{"compound": "Au4 Cl3 N3", "space_group": "No. 5", "method": "PET-MAD-S 1.6 (machine-learned potential)", "wavenumber of the lowest-lying optical phonon at the Brillouin zone centre (negative if imaginary) [cm-1]": -118.5}
{"compound": "Sn2S3Se", "space_group": "P3m1", "method": "PBE+D3(BJ)", "wavenumber of the lowest-lying optical phonon at the Brillouin zone centre (negative if imaginary) [cm-1]": 29.76}